Calculated properties

DFT (PBEsol) predicts that adsorbed F* on the (100) facet of copper (Fm-3m, #225) (F adsorbed in the middle of the terrace on unreconstructed vicinal (9 -1 1), binding to 2 terrace Cu, 11.4 Å wide terraces, one F every 7.6 Å along the [011] step direction) (remark: converged only to about 0.04 eV) has a change in the work function from the clean surface's of 0.35 eV.

DFT (PBEsol) gives the solute In on the (0001) surface of Ru (P63/mmc) (unreconstructed, with the A step (close-packed, with a square microfacet), on the vicinal (01-19) surface with terraces 10.5 Å wide on average, between A and B steps in turn, one In per 8.1 Å of step, with In in place of a top-layer Ru atom in the terrace's middle) (remark: converged only to about 0.04 eV) a change in the work function from the clean surface's of -0.09 eV.